Calculated properties

Within the Wannier-Mott model (on r2SCAN's masses and permittivity), rhombohedral cesium germanium trichloride (remark: by the Wannier-Mott model) is found to have a calculated exciton binding energy Eb accounted for in the optical band gap of 0.14 eV. KCaBi in P4/nmm was studied in the Wannier-Mott model (on r2SCAN's masses and permittivity), where its calculated exciton binding energy Eb accounted for in the optical band gap equals 0.06 eV.